Calculations on BaCuPS4 (I-4) with r2SCAN+rVV10 yield a hole mass (in the ab plane) of 6.3 m_e and a hole mass (along c) of 4.3 m_e.

With r2SCAN+rVV10, we obtain for BaBS3 (P1) an elastic constant (C11) of 48.5 GPa, an elastic constant (C12) of 19.8 GPa, an elastic constant (C13) of 21.1 GPa, an elastic constant (C22) of 58.9 GPa, an elastic constant (C23) of 18.1 GPa and an elastic constant (C33) of 60.7 GPa.

Calculations on Mn3Rh2Te8 (C2/m) with r2SCAN+rVV10 yield a formation energy of -0.4 eV per atom.

Calculations on La2Pd3PtGa4 (P-4m2) with DFT-r2SCAN (remark: elastically unstable) yield an elastic constant (C11) of 153 GPa, an elastic constant (C12) of 70.3 GPa, an elastic constant (C13) of 104 GPa, an elastic constant (C33) of 140 GPa, an elastic constant (C44) of 32.0 GPa and an elastic constant (C66) of -4.9 GPa.

Calculations on Pb3Bi2Te2Se4 (R-3m) with r2SCAN+rVV10 yield a shear modulus of 22.3 GPa, a Young's modulus of 55.9 GPa, a Poisson ratio of 0.25, a density of 7.89 g/cm³, a hydrostatic bulk modulus of 36.5 GPa and a universal anisotropy index of 1.4.

Calculations on NbV8W3 (P3m1) with DFT-r2SCAN yield a formation energy of 0.0 eV per atom.

With DFT-r2SCAN, we obtain for Ba3Rh2Ga4 (C2/m) a mean Bader charge (Ba) of 1.15 e, a mean Bader charge (Rh) of -1.00 e and a mean Bader charge (Ga) of -0.36 e.

With DFT-HSE06, we obtain for V3Al (P4/mmm) a calculated band gap of 0.0 eV. When V3Al (phase not stated) is measured, the band gap is 0 eV (a metal, no gap).

Calculations on Hf5CoZn4 (P4/mmm) with DFT-r2SCAN yield a mean Bader charge (Hf) of 1.13 e, a mean Bader charge (Co) of -1.32 e and a mean Bader charge (Zn) of -1.09 e.

Calculations on Y4Pd3Au (Pmm2) with DFT-r2SCAN yield a states at the Fermi level per eV per atom of its element (Y 4d) of 0.81, a states at the Fermi level per eV per atom of its element (Pd 4d) of 0.096 and a states at the Fermi level per eV per atom of its element (Au 5d) of 0.052.

With DFT-r2SCAN, we obtain for BaRh2In9 (P6/mmm) a resistivity times mean free path along worst axis of 47.6 ×10⁻¹⁶ Ω m².

With DFT-r2SCAN, we obtain for HfIr2 (I41/amd) a states at Fermi level with spin-orbit coupling of 0.64 per eV per atom and a cohesive energy with spin-orbit coupling of 7.18 eV/atom.

Calculations on PbB4O7 (Pmn21) with DFT-r2SCAN yield an electron effective mass of 0.67 electron masses.

With DFT-r2SCAN, we obtain for Ta3Nb3B4 (Amm2) a colour CIELAB (L*) of 77, a colour CIELAB (a*) of 2, a colour CIELAB (b*) of 1 and a colour CIELAB (C*) of 2.

Calculations on Tl2CrI6 (Fm-3m) with r2SCAN+U+rVV10 yield a volume of 36 Å³ per atom.

Calculations on KBiMnCl6 (P-31c) with r2SCAN+U+rVV10 shifted to the HSE06 gap yield a refractive index at long wavelengths of 1.83, an electronic permittivity of 3.37, a refractive index at 589 nm of 1.88, a birefringence at long wavelengths of 0.049, a birefringence at 589 nm of 0.056 and a Abbe number of 24.